First-principles data

compound	case	method	remark	polarization induced by 1 MV/cm (normal to the film, in the softer sense) [μC/cm²]	energy density stored at 1 MV/cm (normal to the film, in the softer sense) [J/cm³]
rutile TiO2 with 2 Ga_Ti and 1 V_O per 8-f.u. cell	lowest-energy configuration found, (001) film under -2% biaxial strain, space group Cm, ideal rutile axes with a ≤ b, single domain at 0 K and constant strain	r²SCAN+rVV10 with PBEsol's Born charges and ε∞	this method missed its lab check; functionals disagree on whether it's polar; r2SCAN+rVV10 missed a lab check of how strain shifts anatase's soft mode; undoped rutile TiO2 comes out much too soft	4.75	2.37